Within HSEsol, the (010) surface of NbCoAl (space group Pnma) (5.8 Å film) (remark: doubtful: it includes the strain energy of another functional's geometry) is found to have a surface energy γ of 2.5 J/m².
Within PET-OMat-S (machine-learned potential), a (100)-oriented TaMo2Si6 surface (space group No. 12) (17.8 Å film) is found to have a surface energy γ of 2.4 J/m².
a (110)-oriented MgZrN2 surface (space group No. 141) (7.9 Å film) was studied in LDA (remark: doubtful: it includes the strain energy of another functional's geometry), where its surface energy γ equals 2.9 J/m².
Within r2SCAN+rVV10, a (10-10)-oriented Cu2FeAlO4 surface (space group No. 164) (12.2 Å film) (remark: doubtful: it includes the strain energy of another functional's geometry) is found to have a surface energy γ of 1.1 J/m².
Within HSE06, a (110)-oriented TiTa4W5 surface (space group No. 123) (9.0 Å film) (remark: doubtful: it includes the strain energy of another functional's geometry) is found to have a surface energy γ of 3.0 J/m².
Within PET-OMat-S (machine-learned potential), a (110)-oriented Ru2RhAl3 surface (space group No. 123) (4.2 Å film) is found to have a surface energy γ of 2.2 J/m².
a (11-20)-oriented PdNiF6 surface (space group No. 148) (7.4 Å film) was studied in PBEsol, where its surface energy γ equals 0.8 J/m².
The (10-10) surface of V3W3Ge2 (space group R32) (5.9 Å film) was studied in vdW-DF3-opt2 (remark: doubtful: it includes the strain energy of another functional's geometry), where its surface energy γ equals 2.9 J/m².
The (001) surface of Hf2CrN3 (space group I4/mmm) (6.6 Å film) was studied in PET-OMat-S (machine-learned potential), where its surface energy γ equals 0.8 J/m².
The (100) facet of calcium hexafluorotitanate (CaTiF6) (space group No. 12) (8.2 Å film) was studied in r²SCAN, where its surface energy γ equals 0.3 J/m².
a (110)-oriented Mg4La2AuAg surface (space group No. 38) (6.0 Å film) was studied in PET-OMAD-S (machine-learned potential), where its surface energy γ equals 0.9 J/m².
a (010)-oriented Ca2ScOsO6 surface (space group No. 14) (8.4 Å film) was studied in HISS (remark: not the ground state; doubtful: it includes the strain energy of another functional's geometry), where its surface energy γ equals 1.7 J/m².
a (110)-oriented ZrPdNiSn surface (space group No. 216) (9.1 Å film) was studied in SevenNet-0 (machine-learned potential), where its surface energy γ equals 0.9 J/m².
a (110)-oriented Ir3CoSi2 surface (space group No. 26) (3.5 Å film) was studied in HSEsol (remark: doubtful: it includes the strain energy of another functional's geometry), where its surface energy γ equals 2.7 J/m².
a (100)-oriented In4AlP4Sb surface (space group No. 119) (6.3 Å film) was studied in PET-OMat-S (machine-learned potential), where its surface energy γ equals 0.6 J/m².
Within EAM (force field), a (110)-oriented TaWMo2 surface (space group No. 123) (9.0 Å film) is found to have a surface energy γ of 2.3 J/m².
a (11-20)-oriented Ti2CAs surface (space group No. 166) (6.3 Å film) was studied in r²SCAN, where its surface energy γ equals 1.9 J/m².
a (110)-oriented Mo5Ir4Rh surface (space group No. 123) (5.8 Å film) was studied in PBEsol, where its surface energy γ equals 3.5 J/m².
The (10-10) facet of tungsten tetraboride (WB4) (space group No. 194) (10.2 Å film) was studied in HSE06 (remark: doubtful: it includes the strain energy of another functional's geometry), where its surface energy γ equals 3.2 J/m².
a (100)-oriented TaV5C4 surface (space group No. 12) (12.3 Å film) was studied in PBEsol, where its surface energy γ equals 2.6 J/m².
Within HSEsol, a (10-10)-oriented SrMgAl4 surface (space group No. 191) (4.0 Å film) (remark: doubtful: it includes the strain energy of another functional's geometry) is found to have a surface energy γ of 1.1 J/m².
Within vdW-DF3-opt1, the (101) surface of KRh2P2 (space group I4/mmm) (11.1 Å film) (remark: doubtful: it includes the strain energy of another functional's geometry) is found to have a surface energy γ of 1.2 J/m².
Within HSE06, a (001)-oriented LaRh4Sn6 surface (space group No. 121) (4.8 Å film) (remark: doubtful: it includes the strain energy of another functional's geometry) is found to have a surface energy γ of 1.1 J/m².
Within MACE-MPA-0 (machine-learned potential), the (010) surface of La6GeTe5 (space group C2/m) (6.7 Å film) is found to have a surface energy γ of 0.6 J/m².